crystal  symmetry  case  lab value  method  remark  result
MgLa9Sn2  P4/mmm  point defect La_i (q = 0), supercell of 24 atoms  -  vdW-DF-C09  -  density of states within about 0.4 eV of the Fermi level 1.149 states/eV per atom
HfTi2GeO8  Pmm2  Bi substituting for Ge, 1 in 4  -  PBEsol  -  substitution energy 3.02 eV
RhPt5  -  (100)-cut slab, thickness of about 10 Å, with substitution of the outermost Pt by Ir  -  LDA  -  density of states within about 0.2 eV of the Fermi level 1.684 states/eV per atom
TiIrCoAl  P4mm  (110)-oriented surface, 6.4 Å thick layer  -  r2SCAN  -  work function 4.85 eV
CuHfNS  R-3m  (11-20)-oriented surface, 5.4 Å thick layer  -  PBEsol  -  ionization energy 4.78 eV
CoNi2Al2  -  (001)-cut slab, thickness ≈ 7 Å, indices referred to the ordered cell  -  PBEsol  -  work function 4.87 eV
IrTe5  C2/m  (010)-oriented surface, 10.2 Å thick layer  -  LDA  doubtful: it includes the strain energy of another functional's geometry  surface energy 0.73 J/m2
ScCu2Al  Fm-3m  (110)-oriented surface, 4.3 Å thick layer  -  AM05  -  surface energy 1.79 J/m2
Fr3KBrCl3  Amm2  -  -  PET-MAD-S 1.6+D3(BJ) (machine-learned potential)  -  energy of formation -2.14 eV/atom
rocksalt YP  Fm-3m  -  -  r2SCAN  -  density of states within about 0.4 eV of the Fermi level 0.072 states/eV per atom
Sr2Zn4AlGe3  P-4m2  point defect V_Zn (q = 0) (site 3 of 3), supercell of 30 atoms  -  HSE06  doubtful  density of states within about 0.4 eV of the Fermi level 0.224 states/eV per atom
BaAl2Se2Te2  Cccm  -  -  PBE0  -  computed widest gap near the Fermi level 3.634 eV; computed gap between filled and empty levels 3.634 eV
InAs  P42/mnm  (001) surface, 10.8 Å film  InAs (F-43m): electron affinity 4.9 eV (300 K)  WC  -  electron affinity 4.64 eV
ordered In0.25Ga0.25Al0.5P  Pmm2  point defect Ru_Ga, on 1 of 4 sublattice sites  -  r2SCAN  -  lattice constant a 3.968 Å; lattice constant b 7.869 Å; lattice constant c 5.514 Å; mean distance from the doped site to its 4 nearest neighbours 2.300 Å; change in volume per atom -0.566 %
ordered Ta0.5Nb0.5W0.5Mo0.5  P4mm  -  -  PBEsol  -  elastic constant C13 167.7 GPa; elastic constant C33 404.2 GPa; elastic constant C44 67.30 GPa; Poisson's ratio (Hill average) 0.343; longitudinal speed of sound in a polycrystal 5.097 km/s; transverse speed of sound in a polycrystal 2.490 km/s
Cu2SiS3  -  (010)-cut slab, slab thickness of about 11 Å, indexed in the ordered cell, S atoms nearest the surface replaced with Se  -  HSEsol  -  electron affinity 4.06 eV